SrHgTi2O6 [#71] was studied in DFT (PBE), where its density equals 6.68 g/cm³, its energy above competing phases equals 76 meV/atom and its cohesive energy equals 5.60 eV/atom.